compound & case & theory & remark & electron barrier (interface that the polarization points away from) [eV] & electron barrier (interface that the polarization points toward) [eV] & hole barrier (interface that the polarization points away from) [eV] & hole barrier (interface that the polarization points toward) [eV] \\
\hline
short-circuited W(110)/Pca2_1-ZrO$_2$(001)/W(110) heterostructure & 8 cation planes thick, bcc W strained to fit the film, abrupt single-domain model, polarization counted from cubic fluorite, with 1/2 O removed for each outermost cation at its top interface, polarized toward the top interface & LDA on r2SCAN+rVV10 geometries & the same calculation in HSE06 missed its lab check & 1.24 & 1.06 & 2.58 & 2.75 \\